Within HSE06-D3(BJ)//r2SCAN+rVV10, the ligand transfer O* + PCl3 → O-PCl2* + Cl*, which hands Cl to a top Hf atom (originally bonded to 6 O) on uncovered monoclinic HfO<sub>2</sub> (-111) (1.31 nm² cell) (remark: not checked against measurements) is found to have an adsorption energy before reaction (negative if bound) of -1.26 eV.

Within r2SCAN+rVV10, the Au(001)/P4mm-BaTiO<sub>3</sub>(001)/Au(001) junction in short circuit (17 cation planes thick, ending in TiO2, fcc Au strained to fit the film, abrupt single-domain model, planes counted from the interface that the polarization points away from) (remark: not checked against measurements) is found to have an out-of-plane polar cation-anion offset in cation plane 1 of 0.11 Å, an out-of-plane polar cation-anion offset in cation plane 2 of 0.05 Å, an out-of-plane polar cation-anion offset in cation plane 3 of 0.12 Å, an out-of-plane polar cation-anion offset in cation plane 4 of 0.08 Å, an out-of-plane polar cation-anion offset in cation plane 5 of 0.11 Å and an out-of-plane polar cation-anion offset in cation plane 6 of 0.08 Å.

The reaction C3H9Si* + H2O → C3H10OSi + H* at a full inhibitor layer of (dimethylamino)trimethylsilane (bound by SiMe3(NMe2) + H* → SiC3H9* + C2H7N; 3.9 per nm²) on a-Ta<sub>2</sub>O<sub>5</sub> with a surface OH coverage of 4.7 per nm² (1.27 nm² cell) was studied in r2SCAN+rVV10 (remark: this method missed its lab check on layers' densities and losses; one patch of a glass that a learned potential made; the slab has a lower form), where its reaction energy (from the separated reactants to the adsorbed products) equals -0.29 eV, its reaction energy (from the separated reactants to the separated products) equals 0.67 eV and its desorption energy of the gaseous product equals 0.96 eV.

Randomly distributed substitutional S on C sites in WC (P-6m2, hexagonal) (11.8 per 100 lattice sites, or 24% of the C sites, atoms at rest, averaged over directions) was studied in LDA + Kubo-Greenwood on PBEsol geometries (remark: not checked against measurements), where its residual resistivity equals 77.0 μΩ cm and its residual resistivity per defect concentration equals 6.5 μΩ cm per % of sites.

Within r2SCAN on HSE06 geometries, a Sn<sub>In</sub>-V<sub>In</sub> pair in bixbyite In<sub>2</sub>O<sub>3</sub> (charge -1, spin 1/2, on the In site with 6 O at a mean 2.18 Å and the In site with 6 O at a mean 2.19 Å, about C1 symmetry, nucleus: O with 4 In at 2.17 to 2.26 Å, 2.73 Å from the atom with the most spin) (remark: this charge is never the stable one) is found to have a quadrupole coupling eQVzz/h of ¹⁷O of 1.87 MHz and a net spin on the atom (in its Voronoi cell) of 0.054 electrons.

the gas-phase reaction Zr(CH3)2Cp2 → Zr(CH3)2Cp + Cp was studied in a collision-limit estimate on r2SCAN-D4//PBE0-D3(BJ) with Lindemann falloff (remark: not checked against measurements), where its log10 of an upper bound on the rate constant in s⁻¹ (300 °C, in 100 Pa of N2) equals -14.9.

Within HSE06 ΔSCF on r2SCAN+rVV10 geometries, a Si atom (in H8NSi3; bonded to 2 H and N, and to O of the surface) of the adsorbed product of the step O-H* + SiH3(NSi2H6) → O-SiH2(NSi2H6)* + H2 on amorphous SiO<sub>2</sub> surface at a coverage of 4.1 OH per nm² (coverage 0.69 per nm²) (remark: its lab check passed, but had no case like this; one small patch, and a learned potential made the glass; the surface is metastable, as it has a lower form; the product may have lower forms) is found to have a core-level Si 2p3/2 binding energy (from the vacuum level of the adsorbate-free surface, calibrated to one measured line) of 107.51 eV and a core-level Si 2p3/2 binding-energy shift (relative to the substrate's own line) of -1.40 eV.

TiO<sub>2</sub> in the rutile structure with Al on 4 of the Ti sites and vacancies on 2 of the O sites in 12 formula units (one quasi-random cell, stress-free, space group Pm, the ideal rutile cell's axes a ≤ b, single domain at 0 K and fixed strain) was studied in DFT-PBEsol (remark: the same calculation in r2SCAN+rVV10 missed its lab check; undoped rutile TiO2 comes out much too soft), where its lowest principal static permittivity equals 34.7, its middle principal static permittivity equals 40.9 and its highest principal static permittivity equals 50.3.

F<sub>N</sub> in c-BN (neutral, 1e20 defects/cm³) was studied in PBEsol (partly with r2SCAN force constants) + T-matrix and Boltzmann transport (remark: the same calculation in r2SCAN missed its lab check; from a small supercell, whose images affect the defect strongly; rough, as a distortion around the defect is nearly unstable), where its reduction of the lattice thermal conductivity at 300 K equals 55 % and its added thermal resistivity at 300 K equals 1.4 m K/kW.

An O atom (bonded to C, and to Si of the surface; O-C 1.27 Å, O-surface Si 1.78 Å) of intact adsorbed W(CO)6 on bare Pnma-NiSi(010) (shortest cell edge along b) (coverage 0.89 per nm²) was studied in r2SCAN ΔSCF on r2SCAN+rVV10 geometries (remark: its lab check passed, but had no case like this; the thin slab distorts; the surface is metastable, as it has a lower form; a bond of the surface opens), where its core-level O 1s binding energy (from the Fermi level, calibrated to one measured line) equals 532.41 eV.

Within RPBE//r2SCAN+rVV10, the etch step *WF4 + *F → WF5(g) (the W is an adatom, and takes F from the terrace) on W(110) with 0.9×10¹⁴ cm⁻² F adsorbed on the terrace (1.13 nm² cell) (remark: not checked against measurements; a higher saddle may lie on the way) is found to have an activation barrier of 0.85 eV and a reverse barrier (from an intermediate) of 0.23 eV.

One Cl2 molecule in glassy Si<sub>4</sub>O<sub>5</sub>N<sub>2</sub> (at one cell's bottleneck, in a ring of 8 Si, 3 N and 5 O atoms, centred 2.13 Å from the nearest atom of the undisturbed glass, closest contact Cl to O 2.57 Å, at the transition state) was studied in r2SCAN+rVV10 (remark: a learned potential made the glass; for the intact gas, which may also react with the glass), where its Bader charge of the molecule equals -0.03 e, its bond length in the molecule equals 1.952 Å, its largest displacement of an atom of the glass equals 0.81 Å and its strain energy of the glass equals 2.09 eV.

Within ωB97M-V//ωB97X-D3(BJ), the gas-phase dissociative ionization e⁻ + Si(SiMe3)F2 → Si(SiMe3)F + F⁺ + 2 e⁻ (remark: not checked against measurements) is found to have a thermochemical threshold energy at 0 K of 22.90 eV.

Within r2SCAN molecular dynamics, one impact of a neutral 6.8 eV Xe atom on clean (111) surface of platinum (incident at 45° from the normal, on a line that passes 0.88 Å from Pt at the top and 1.29 Å from Pt at the top, slab at 0 K, depths below the host's highest atom, negative above it) (remark: one trajectory, not a mean) is found to have a kinetic energy of the slab (at 119.5 fs) of 0.90 eV, a kinetic energy of the slab (at 143 fs) of 2.32 eV, a kinetic energy of the slab (at 202.8 fs) of 1.47 eV, a kinetic energy of the slab (at 232.1 fs) of 1.17 eV, a kinetic energy of the slab (at 261.4 fs) of 1.26 eV and a kinetic energy of the slab (at 320.4 fs) of 1.61 eV.

Within DFT-r2SCAN, a free-standing 0.84 nm diameter [100] nanowire of Ir (Fm-3m) (15 atoms per repeat) is found to have a share of the bulk's bonds lost in the ideal cut (bonds of up to 3.27 Å) of 32 % and a share of undercoordinated atoms in the ideal cut of 80 %.

gaseous AuI2 (name: gold diiodide) was studied in ωB97X-D3(BJ), where its Au-I distance (center to ligand) equals 2.484 Å and its I-Au-I angle equals 180 degrees.